aqueous [Fe(CN)6]⁴⁻, octahedral, singlet, ligand bound by 6 C; ligand, in any protonation state: cyanide by B3LYP-D4/C-PCM with no outer waters => vibrational ZPE 129.1 kJ mol⁻¹, Fe coordination number 6
(OH + H)/Si₀.₅Ge₀.₅(100) (Si–OH and Ge–H on each dimer, alternate sides of the row), O atom (in OH; bonded to H, and to Si of the surface) of reacted H2O2 (split into O (on Si), OH (on Si) and H2O (with OH from the slab, with no bond to the surface)), at a coverage of 0.82/nm² by HSE06 ΔSCF on r2SCAN+rVV10 geometries (remark: one random arrangement of the alloy; other products may be lower) => O 1s core ionization energy (relative to the vacuum level of the surface with no adsorbate, calibrated using one experimental peak) 536.58 eV
hydrogen interstitial in low-density a-InGaZnO₄ with a density of 4.75 g cm⁻³, N = 168 atoms, sample 3 by HSE06 (relaxed in HSE06) + transition-state theory with r2SCAN prefactors (remark: a learned potential made the glass; the activation energy is too high, to judge by measurements) => activation energy for defect diffusion (charge +1, 100–400 °C) 1.62 eV, log10 of the Arrhenius prefactor of the diffusivity in cm²/s for charge +1 between 100 and 400 °C -1.4
amorphous In-Ga-Zn oxide (In:Ga:Zn = 5:1:6), Zn atom (neighbours O at 1.88, 1.93 and 1.95 Å; nearest metal In at 2.73 Å; 1.98 Å from the defect) at an O vacancy (charge +1; the missing O was bonded to 1 In and 3 Zn; nearest metals In at 1.6 Å, Zn at 2.0 Å, Zn at 2.2 Å, Zn at 2.6 Å and Zn at 3.0 Å) by LAK on r2SCAN geometries (remark: a learned potential made the glass; this form is never the stable one in HSE06) => l = 0 component of the spin population in the atom's PAW augmentation sphere 0.012 electrons, p-orbital spin population in the atom's PAW sphere 0.030 electrons, d-orbital spin population in the atom's PAW sphere 0.021 electrons
4H-SiC, Feᵢ center, net spin moment: 3 μB for charge +1, 2 μB for charge 0, metastable defect configuration for charge 0 by HSE06 (remark: such barriers missed their lab check, and real ones can be far lower) => electron capture barrier Eb (classical, CCD, initial charge state q = +1) 0.43 eV, activation barrier for capture of an electron at charge +1, Marcus model 0.21 eV, ΔEb for hole capture, q = 0 (classical, from potential energy curves along the configuration coordinate) 1.48 eV, Eb (Marcus), hole capture, q = 0 2.05 eV
the reaction RuOF4(g) + 1/3 (CH3)3CNH2(g) → Ru(s) + 2/3 CF2O(g) + 1/3 HCN(g) + 1/3 CO(g) + 1/3 H2(g) + 8/3 HF(g) by ωB97M-V with measured sublimation enthalpies (remark: this method missed its lab check) => ΔH(298 K) of reaction -3.98 eV
amorphous SiO2 with 4.1 OH per nm², reaction O-H* + SiMe2(nBu)(NMe2) → O-SiMe2(nBu)* + HNMe2 (SiMe2(nBu)(NMe2) = butyl(dimethylamino)dimethylsilane), 1.45 nm² cell by r2SCAN+rVV10 (remark: one patch of a glass that a learned potential made; the slab has a lower form) => dTS(H–N) of the bond formed in the reaction 1.02 Å, dTS(Si–O) of the bond formed in the reaction 1.86 Å, dTS(H–O) of the bond formed in the reaction 0.99 Å, shorter of the two scissile oxygen–hydrogen bond distances at the transition state 1.63 Å, oxygen–hydrogen distance in the transition state for the longer of the two such bonds broken in the reaction 2.69 Å, dTS(Si–N) of the bond cleaved in the reaction 2.12 Å
the gas-phase reaction SnCl3(acac) → SnCl3 + acac, acac: acetylacetonato by a collision-limit estimate on CCSD(T)//PBE0-D3(BJ) (remark: not checked against measurements) => log₁₀ of the upper-bound high-pressure-limit rate coefficient in s⁻¹ at 200 °C -13.3, log₁₀ of the upper-bound high-pressure-limit rate coefficient in s⁻¹ at 300 °C -7.4, log₁₀ of the upper-bound high-pressure-limit rate coefficient in s⁻¹ at 400 °C -3.3
inward diffusion of O at the Ru/Si-terminated CsCl-type RuSi(110) surface, 1.4 O/nm², most stable site at depth ≤ 2.15 Å → most stable site at 2.15–4.3 Å depth by rev-vdW-DF2 + harmonic transition-state theory (remark: not checked against measurements) => rate constant at 200 °C expressed as log₁₀(k/s⁻¹) 4.1, rate constant at 300 °C expressed as log₁₀(k/s⁻¹) 5.6, rate constant at 400 °C expressed as log₁₀(k/s⁻¹) 6.7
3R-MoS₂, Si(Mo) center, atoms exchanged with reservoirs of the pure elements by r2SCAN+rVV10 with HSE06 band edges (remark: not checked against measurements) => defect formation energy with EF halfway between the VBM and CBM 4.00 eV, ground-state defect charge for EF − EV = Eg/2 -1 e
TiO₂ (anatase, 8 f.u.) with Be on 1 of the Ti sites and F on 2 of the O sites, space group P1, fully optimized lattice, most stable atomic arrangement found by PBEsol (remark: not checked against measurements) => lowest non-acoustic phonon frequency at the gamma point (24-atom cell, LO-TO splitting omitted) 72 cm^-1, highest long-wavelength optical phonon frequency (24-atom cell, no longitudinal-transverse splitting) 953 cm^-1
gaseous Cl2O, name: dichlorine monoxide by binary-encounter-Bethe (BEB) theory on Hartree-Fock orbitals with an ωB97M-V threshold (remark: not checked against measurements) => total electron-impact ionization cross section at 12 eV 0.104 Å², total electron-impact ionization cross section at 15 eV 0.751 Å², total electron-impact ionization cross section at 20 eV 2.25 Å², total electron-impact ionization cross section at 30 eV 4.63 Å², total electron-impact ionization cross section at 50 eV 6.77 Å², total electron-impact ionization cross section at 70 eV 7.33 Å²
tetragonal BaTiO₃ (space group No. 99), Ruᵢ center by HSE06 (remark: the perfect host is probably unstable at 0 K; a lower state may be missing; less sure for a partly filled d or f shell; the host's gap is unsure; this method missed its lab check) => ε(4+/3+) − Ev 0.80 eV, Ec − ε(4+/3+) 2.57 eV, ε(3+/2+) − Ev 1.82 eV, Ec − ε(3+/2+) 1.55 eV, ε(2+/+) − Ev 2.10 eV, Ec − ε(2+/+) 1.26 eV
wurtzite CoO(0001) with 5.7 bridging OH per nm² (a model of native cobalt oxide), reaction O-H* + MoO2Cl2 → O-MoO2Cl* + HCl, slab cell with a surface area of 1.40 nm² by r2SCAN+rVV10 (remark: other bonds change too) => bond distance of the new Mo-O bond in the final state 1.80 Å
amorphous In-Ga-Zn oxide (In:Ga:Zn = 1:1:2), Zn atom (bonded to 4 O at 1.94 to 2.16 Å), defect-free, quenched sample 4 by r²SCAN (remark: such values missed their lab check; a learned potential made the glass) => C_Q(⁶⁷Zn) 22.0 MHz, electric-field-gradient (EFG) asymmetry η 0.15
thermal (plasma-free) ALD of Mo on Mo(110), MoO₂Cl₂ + HCHO chemistry, doses: 10 Pa for 2 s then 100 Pa for 10 s, with 5 s purges by a mean-field microkinetic model on optB88-vdW//rev-vdW-DF2 (worse than guessing on published processes) (remark: this model missed its lab check; saturation is unsure, as dense layers rebuild the surface; no growth of Mo, with solid MoO2 favoured; that may be false, as this functional puts deposition too far uphill) => net Mo GPC at 200 °C 0.00 atoms/nm², net Mo GPC at 300 °C 0.00 atoms/nm², net Mo GPC at 400 °C 0.00 atoms/nm²
Al(CH₃)₃ on the Al/Ni-terminated (110) surface of NiAl at an initial CH₃ coverage of 5.3 nm⁻², lateral cell area: 0.94 nm² by RPBE//rev-vdW-DF2 (remark: the same calculation in rev-vdW-DF2 missed its lab check on clean surfaces) => adsorption energy E_ads (negative = bound) 0.46 eV, change in E_ads with respect to the pristine surface (positive = less strongly bound) 0.41 eV
adsorbate-free Ta(110) surface, ordered monolayer of the thiol C8H18S (R-SH → RS* + ½ H2, R = octyl), 2-molecule cell, 3.72 molecules/nm² by rev-vdW-DF2 (remark: not checked against measurements) => ΔE_rxn per molecule (vs uncoated surface + gas, negative if favourable) -3.40 eV, area-normalized reaction energy with respect to the uncoated substrate and the vapor (negative values favorable) -12.7 eV/nm², work function of the bare surface 4.99 eV
an isolated pair of neutral In and Lu atoms, lowest electronic state found, the interaction energy over the bare nuclei's repulsion by scalar-relativistic r2SCAN (remark: not checked against measurements) => ratio of the interatomic potential to the unscreened nuclear Coulomb repulsion at 1.5 Å 0.000994, ratio of the interatomic potential to the unscreened nuclear Coulomb repulsion at 1.6 Å 0.000718, ratio of the interatomic potential to the unscreened nuclear Coulomb repulsion at 1.8 Å 0.000369, ratio of the interatomic potential to the unscreened nuclear Coulomb repulsion at 2 Å 0.000166, ratio of the interatomic potential to the unscreened nuclear Coulomb repulsion at 2.2 Å 4.46e-05, ratio of the interatomic potential to the unscreened nuclear Coulomb repulsion at 2.4 Å -2.84e-05
TiO₂ (anatase, 8 f.u.) with La on 1 of the Ti sites and 1 H in interstitial positions, minimum-energy configuration among those examined, symmetry P1, at zero applied stress, ideal anatase axes ordered a ≤ b by LDA (remark: not checked against measurements; includes local shifts around the defects) => mean Ti polar displacement ⟨ua⟩ 0.036 Å, average polar displacement of Ti along b 0.032 Å, average polar displacement of Ti along c 0.060 Å
isolated neutral Kr–Pb diatomic system, most stable electronic state found, plus sign indicates excess positive charge on the Pb side by scalar-relativistic r2SCAN => dipole moment at R = 2.4 Å -2.68 D, dipole moment at R = 2.6 Å -2.13 D, dipole moment at R = 2.8 Å -1.66 D, dipole moment at R = 3 Å -1.28 D, dipole moment at R = 3.25 Å -0.90 D
bare TiN(100) versus amorphous SiO2 with 4.1 OH per nm², initial uptake of RuO4 after the inhibitor N,N-dimethylaniline (100 Pa; a full layer wherever it stays), precursor at 10 Pa by transition-state theory on optB88-vdW//r2SCAN+rVV10 (no better than guessing on published processes) (remark: r2SCAN+rVV10 missed its lab check on sticking probabilities; first steps on ideal surfaces, not a film's selectivity; one patch of a glass that a learned potential made; the limits are for a further step that takes 1 s or no time; the slab has a lower form; this approach missed its lab check on selectivity) => lower-bound estimate of the decadic logarithm of the uptake-rate ratio of TiN(100) to SiO₂ at 150 °C 10.1, lower-bound estimate of the decadic logarithm of the uptake-rate ratio of TiN(100) to SiO₂ at 250 °C 9.0, lower-bound estimate of the decadic logarithm of the uptake-rate ratio of TiN(100) to SiO₂ at 350 °C 8.2, upper limit of the base-10 logarithm of the uptake rate on TiN(100) relative to SiO₂ at 150 °C 22.2, upper limit of the base-10 logarithm of the uptake rate on TiN(100) relative to SiO₂ at 250 °C 21.1, upper limit of the base-10 logarithm of the uptake rate on TiN(100) relative to SiO₂ at 350 °C 20.3
stack of two antiparallel HfS₂ monolayers slipping from the AbC AcB to the AbC BaC stacking sequence, under a normal load of 1 GPa, stacking sequence read from the bottom, uppercase = anion by r2SCAN+rVV10 (remark: not checked against measurements) => a (constrained to the monolayer lattice constant aML) 3.627 Å, change in the potential step ΔV = V(vacuum above) − V(vacuum below) -71.8 mV, switchable vertical polarization in 2D (half the absolute difference in areal dipole density between the two states) 0.318 pC/m, potential energy barrier for sliding one layer over the other 17.42 meV per unit cell, interlayer sliding barrier per unit area 1.529 meV/Å², maximum interlayer shear stress 366 MPa
amorphous HfO₂ with 6.7×10¹⁴ OH/cm², reaction [C4H4N]* + HfCl4 → Cl* + [C4H4N]HfCl3 at a full inhibitor layer of pyrrole (bound by pyrrole + OH* → C4H4N* + H2O; 3.3 per nm²), in-plane cell area 1.19 nm², pressure of the gas 10 Pa by transition-state theory on ωB97M-V//r2SCAN+rVV10 (remark: not checked against measurements; from a constrained structure, not a true saddle; in the adsorbed product the ligand only bridges to the surface; one patch of a glass that a learned potential made; other bonds change too; the products lie above the transition state; with estimated vibrations) => log10(r_net / s⁻¹) per site at 150 °C, competing reactions neglected 4.2, log10(r_net / s⁻¹) per site at 250 °C, competing reactions neglected 4.0, log10(r_net / s⁻¹) per site at 350 °C, competing reactions neglected 3.6